Simulation summary

Ba₃SrTa₂O₉ (P3̄m1); r2SCAN (remark: doubtful: the result may have an error that comes from the set-up or the analysis); mean electron mass: 0.80 m_e
Rb₂K₂OBr₂ (I4/mmm); MVS; mean electron mass: 0.43 m_e
NaCu3Hg2Ge2S8 (C2); r2SCAN; mean electron mass: 0.10 m_e
Sb6S4Se2Te3 (Cm), sheet, 2 layers; r2SCAN+rVV10; mean electron mass: 0.14 m_e
TlInF₃ (I4/mmm); r2SCAN; mean electron mass: 0.92 m_e
PbAt₂ (P6₃mc); LDA; mean electron mass: 0.19 m_e
AgZnGaTe3 (Cm); HSE12; mean electron mass: 0.12 m_e
Fr2Se (Fm-3m); r2SCAN; mean electron mass: 0.28 m_e
Re2SeTe3 (P-1), sheet, 2 layers; r2SCAN+D3(BJ); mean electron mass: 1.21 m_e
MgPbBr₄ (P2/m), atomically thin sheet, 2-layer-thick film; LDA; mean electron mass: 0.36 m_e
AgBiSF₂ (Cmcm); PBEsol; mean electron mass: 0.48 m_e
Na₃H₂I (Immm); r2SCAN; mean electron mass: 0.47 m_e
CaHgO2 (P63/mmc); SOGGA; mean electron mass: 0.56 m_e
Cd₆S₂Se₃Te (P31m); LDA; mean electron mass: 0.06 m_e
MgWO4 (C2/c); r2SCAN+D3(BJ); mean electron mass: 2.25 m_e
MgAg2SnSe4 (C2); r2SCAN; mean electron mass: 0.12 m_e
KSnFBr₂ (P2₁/m), atomically thin sheet, 1-layer slab; rVV10; mean electron mass: 0.45 m_e
Zn₄C₄PN₇ (P1); PBEsol; mean electron mass: 1.29 m_e
NiSeS₅F₂ (P1); rev-vdW-DF2; mean electron mass: 1.20 m_e
Ga₂Te₄Se (C2/m); HSE06+D3(BJ); mean electron mass: 0.29 m_e
RhTeBr (P3m1); HISS; mean electron mass: 0.79 m_e
Ir₄As₄Te₃Se (R3); HLE16; mean electron mass: 0.33 m_e
Al₂InGaTeSeS₂ (Pm); r2SCAN; mean electron mass: 0.69 m_e
YLuSc₂Ta₄O₁₆ (C2); r2SCAN; mean electron mass: 1.50 m_e